First-principles data

crystal & symmetry & system & functional & remark & result \\
\hline
yttrium niobate & C2/m, no. 12 & O monovacancy, 4i site at (0.13, 0, 0.97) & r2SCAN with HSE06 band edges & further charges may be stable; By its imaginary polar vibration the perfect crystal would distort at 0 K, and these numbers are for the undistorted form & classical NMP hole-capture barrier (initial charge state +1) 1.05 eV \\
high-temperature La$_2$WO$_6$ & - & W antisite on the La site, 4b site (0.16, 0.01, 0.51) & r2SCAN with HSE06 band edges & further charges may be stable & classical NMP hole-capture barrier (initial charge state +2) 1.05 eV \\
yavapaiite-type BaGe(PO$_4$)$_2$ & - & Sb substituting for Ge & r2SCAN with HSE06 band edges & - & classical NMP hole-capture barrier (initial charge state -1) 0.47 eV \\
tungsten(VI) oxide & P2$_1$/c, no. 14 & Co interstitial & r2SCAN with HSE06 band edges & further charges may be stable & classical electron capture barrier for charge state +3 0.29 eV \\